Crystal  Space group  Case  Functional  Remark  Result
clean InP(001)-2×4 with mixed dimers  -  reaction InCl(g) → InCl* (adsorption of a growth species), 2.77 nm² surface cell  r²SCAN+rVV10  its k-points omit Γ, so the gap may be too wide  highest occupied level of the slab (before adsorption, relative to vacuum) -4.67 eV; lowest unoccupied level of the slab (before adsorption, relative to vacuum) -3.30 eV; highest occupied level of the slab (with the molecule adsorbed, relative to vacuum) -4.81 eV; lowest unoccupied level of the slab (with the molecule adsorbed, relative to vacuum) -3.59 eV
bare (101) surface of anatase TiO2  -  surface Ti atom (bonded to 5 O, and to Cl of the adsorbate; 0.8 Å below the adsorbate-free surface's top heavy atom; one of 2 alike) beside reacted SiCl4 (split into Cl3Si (on O and Ti) and Cl (on Ti)), surface concentration Γ = 0.86 nm⁻²  HSE06 ΔSCF on r²SCAN+rVV10 geometries  its lab check passed, but had no case like this; other products may be lower; less sure for a transition metal in a compound  core-level Ti 2p3/2 binding-energy shift (relative to the substrate's own line) -0.23 eV
hexagonal vanadium aluminium carbide  P63/mmc, no. 194  MAX-phase structure under uniaxial tensile stress along [10-10], lateral and shear stresses relaxed to zero  DFT (r2SCAN)  not checked against measurements  engineering tensile strain at the peak stress 27.5 %
atomic F on the Al-terminated γ-TiAl(110) surface  -  indices of the four-atom cell, the most weakly bound atom of an adsorbed layer of 10.2 F atoms/nm² (7 per cell), with the others left on the surface, most stable site  rev-vdW-DF2  -  largest displacement of a host atom (in the cell, from all its F atoms together) 1.02 Å; strain energy of the host lattice (in the cell, from all its F atoms together) 1.90 eV
a-As2Se3  -  one CO molecule  PBE0-D3(BJ) on r²SCAN+rVV10 geometries  not checked against measurements; a learned potential made the glass  solution energy at the lowest site (from the free gas, negative if bound, median over 5 cells) -0.22 eV
cubic zirconium(III) nitride  Fm-3m, no. 225  [100] compression with full transverse and shear relaxation  DFT (r2SCAN)  past the first instability in r2SCAN  strain energy (at 23.5% compressive strain) 2864.9 meV/atom; strain energy (at 24% compressive strain) 3029.5 meV/atom; strain energy (at 24.7% compressive strain) 3262.7 meV/atom; strain energy (at 25% compressive strain) 3363.4 meV/atom
amorphous ternary oxide containing gallium and zinc in a mole ratio of 1 to 1  -  Ga atom (with a share of the trapped electrons; neighbours O at 1.84, 1.89 and 1.94 Å; nearest metal Ga at 2.47 Å; 4.33 Å from the defect) at interstitial H (charge -1; as a hydroxyl; nearest metals Zn at 2.4 Å, Zn at 2.5 Å, Ga at 2.6 Å, Zn at 2.7 Å and Ga at 2.9 Å)  LAK ΔSCF on r²SCAN geometries  not checked against measurements; a learned potential made the glass; metals trap two of the electrons; without the cell's charged background, about 0.2 eV higher per unit of positive charge  core-level Ga 2p binding-energy shift (relative to its element's mean in the defect-free film) -0.69 eV
SiH3CH3 surface species on the mixed Ni–Si termination of NiSi(111) with cyclopentadienyl (Cp) preadsorbed at an areal density of 1.9 nm⁻²  -  1.54 nm² surface supercell  rev-vdW-DF2  an adsorbed state may be short-lived  C-H bond length within the adsorbate 1.10 Å; C-Si bond length within the adsorbate 1.88 Å; longest Si-H bond length within the adsorbate 1.50 Å
the aqueous cleavage of the Si-N bond of Si(OH)3-NHSiH3 (a cluster model of silicon nitride) by water  -  2 further explicit waters, in pure water, an alternative to the lowest path found, associative path  DLPNO-CCSD(T)/CBS//B3LYP-D4 plus ωB97M-V/SMD solvation  this method missed its lab check; ωB97M-V's Si-N barriers are far below those from measured etch rates  Gibbs energy barrier at 25 °C (largest rise from the reactants or any minimum reached first) 116.0 kJ/mol
reaction chd* → cyclo[CH2CHCHCHCHCH]* + H* on Ru(0001) precovered with 1.9 (MeCp) per nm²  -  1.59 nm² cell, chd: 1,3-cyclohexadiene  RPBE//rev-vdW-DF2  -  activation barrier from the adsorbed reactant 0.25 eV
Br at the coincidence interface of Mo(001) with TiN(001)  -  one solute atom per 0.79 nm², matched at 8:9 surface cells, rotated by 45°, TiN strained by -0.7% and -0.7%  DFT (r2SCAN)  this method missed its lab check; an idealized interface, with no sites tried inside the TiN  Rice-Wang change in the work of separation per solute atom (negative if embrittling) (solute on the TiN fracture surface) -2.96 eV; change in the work of separation per area (solute on the TiN fracture surface) -0.60 J/m²
bare Ag(111)  -  ordered monolayer of the sulfonic acid C6H6O3S (R-SO3H → RSO3* + ½ H2, R = phenyl), 4.63 molecules per nm², 2 per cell  rev-vdW-DF2  this kind of calculation missed its lab check; such tilts were far too large  mean tilt of the tails from the surface normal 1 degrees